{"compound": "Pt4S2Se3Te3", "system": "Bi substituting for Te (site 1 of 3) in a sheet, 1 in 6", "method": "rev-vdW-DF2", "substitution energy [eV]": 0.14}
{"compound": "NaCl-type InSe", "system": "Ca substitutional on In, 1 in every 16 substituted", "method": "r2SCAN+SOC", "substitution energy [eV]": -3.12}
{"compound": "MgPt₆Ti", "space_group": "P4/mmm", "system": "W substitutional on Ti, 1 in every 4 substituted", "method": "HSE06 hybrid DFT", "substitution energy [eV]": 2.49}
{"compound": "Ag2HgGeS2Se2", "space_group": "Fmm2", "system": "Bi substituting for Se, 1 in 8", "method": "HSE06 hybrid DFT", "remark": "doubtful: it includes the strain energy of another functional's geometry", "substitution energy [eV]": 1.77}
{"compound": "Ag₂O₄SiZn", "space_group": "Pc", "system": "Rh substitutional on Zn, 1 in every 4 substituted", "method": "r2SCAN meta-GGA", "substitution energy [eV]": 3.88}
{"compound": "SnGe5SSe5", "space_group": "Pm", "system": "Te substituting for Se (site 5 of 5), 1 in 10", "method": "HSE06 hybrid DFT", "remark": "doubtful: it includes the strain energy of another functional's geometry", "substitution energy [eV]": 0.31}
{"compound": "B₄BaPt₄", "space_group": "I4/m", "system": "C substitutional on B, 1 in every 12 substituted", "method": "r2SCAN+SOC", "remark": "doubtful: it includes the strain energy of another functional's geometry", "substitution energy [eV]": 2.48}
{"compound": "Pt₅Rh₇", "space_group": "C2/m", "system": "Au substitutional on Rh (next to 5 Pt and 7 Rh), 1 in every 21 substituted", "method": "DFT (PBEsol)", "substitution energy [eV]": 0.69}
{"compound": "Mn₂O₇Sr₃", "space_group": "I4/mmm", "system": "Fe substitutional on Mn, 1 in every 8 substituted", "method": "r2SCAN meta-GGA", "remark": "not the ground state", "substitution energy [eV]": 1.64}
{"compound": "IrSn₂", "space_group": "Fm3̄m", "system": "Zn substitutional on Sn, 1 in every 16 substituted", "method": "PET-OMAD-S (machine-learned potential)", "substitution energy [eV]": 0.55}
{"compound": "Ba2YInSe5", "space_group": "P21", "system": "Te substituting for Se (next to 1 Y), 1 in 20", "method": "r2SCAN+D3(BJ)-ATM", "remark": "doubtful: it includes the strain energy of another functional's geometry", "substitution energy [eV]": 0.89}
{"compound": "Ga8P3As5", "space_group": "Cm", "system": "N substituting for P (site 3 of 3), 1 in 6", "method": "SevenNet-l3i5 (machine-learned potential)", "substitution energy [eV]": 1.61}
{"compound": "Ca3AuAl3Ge2", "space_group": "P31m", "system": "Tl substituting for Al, 1 in 9", "method": "DFT (PBEsol)", "substitution energy [eV]": 0.60}
{"compound": "Ag3SO4F", "space_group": "P-43m", "system": "Na substituting for Ag, 1 in 12", "method": "HSE06 hybrid DFT", "substitution energy [eV]": -3.33}
{"compound": "monoclinic C₂Ca-III", "system": "N substitutional on C (5-fold site), 1 in every 16 substituted", "method": "HSE06 hybrid DFT", "remark": "doubtful: it includes the strain energy of another functional's geometry", "substitution energy [eV]": -1.07}
{"compound": "CuPt₆Sb", "space_group": "P4/mmm", "system": "Zn substitutional on Pt (next to 4 Cu and 8 Pt), 1 in every 24 substituted", "method": "SOGGA", "remark": "doubtful: it includes the strain energy of another functional's geometry", "substitution energy [eV]": -0.82}